DFT results

layered LiCoO2 [R-3m], -1.5% biaxial strain in the (11-20) plane / DFT (PBE) (remark: doubtful) / reciprocal of the direction-averaged inverse hole effective mass: 4.078 mₑ
SiTe₂ [P-3m1], at the lattice parameters of VTe₂ / HSE06 hybrid DFT / calculated energy band gap: 0.00 eV